DFT results

Compound  System  Method  Remark  Segregation energy at the most favorable site relative to the corresponding bulk CuAl2 site, negative if segregating [eV]
N_i at the θ-CuAl2 (101)[010] STGB  boundary loaded with 1.08 solute atoms per nm²  DFT (r2SCAN)  not checked against measurements; a lower structure of the clean boundary exists  -0.52